DFT results

Within mTASK, Ti substituting for La (Ti_La) (next to 3 H) in FHLa2Se2 (No. 187) (1 out of 8) is found to have a net spin moment of the cell of 1 μB and a largest spin moment on one atom of 1.077 μB.
Mg4Zn4SeTe7 (Pmm2) was studied in r2SCAN meta-GGA, where its transverse speed of sound in a polycrystal equals 2.003 km/s and its elastic Debye temperature equals 214.3 K.
Within HSE06 hybrid DFT, Ru substituting for Ag (Ru_Ag) in chalcopyrite AgAlTe2 (1 out of 8) is found to have a lattice constant a of 6.357 Å, a lattice constant c of 12.13 Å, a mean distance from the doped site to its 4 nearest neighbours of 2.728 Å and a change in volume per atom of -0.632 %.
Ge substituting for Ga (site 1 of 2) in BaSrGa2Al2 (P4mm) (1 in 8) was studied in GGA-PBEsol, where its density of states within about 0.4 eV of the Fermi level equals 0.398 states/eV per atom.
Within rev-vdW-DF2, Ge substituting for Ga in Ca3Ir2Ga (R-3c) (1 in 4) (remark: doubtful: it includes the strain energy of another functional's geometry) is found to have a substitution energy of -0.24 eV.
RuTlTeO6 (P312) was studied in GGA-PBEsol, where its bulk modulus equals 43 GPa.
SnGeSi4 (I-4m2) was studied in GGA-PBEsol, where its elastic constant C33 equals 128.7 GPa, its elastic constant C44 equals 59.89 GPa, its Poisson's ratio (Hill average) equals 0.234, its Vickers hardness (empirical estimate) equals 7.564 GPa, its longitudinal speed of sound in a polycrystal equals 6.223 km/s and its transverse speed of sound in a polycrystal equals 3.667 km/s.
Within GGA-PBEsol, AuHf4IrSi4 (No. 83) is found to have a computed band gap of 0.00 eV.
The neutral La self-interstitial (La_i) in Ir3La8SeTe4 (No. 166) (32-atom simulation cell, with respect to the elemental phases) was studied in r2SCAN meta-GGA, where its defect formation energy equals 2.59 eV.
Within r2SCAN meta-GGA, the Rh3Ta2(010) surface (No. 43) (13.1 Å slab) is found to have a work function of 4.46 eV.
Within LDA+U, Br substituting for F (next to 2 Cu) in CuHgF5 (P-1) (1 in 20) is found to have a net spin moment of the cell of 0.000 μB and a largest spin moment on one atom of 1.000 μB.
C3GaGe8Sn6 (No. 1) (two widely spaced dopants) was studied in DFT-LDA (remark: doubtful: it includes the strain energy of another functional's geometry), where its interaction energy of the pair (negative for attraction) equals -0.073 eV.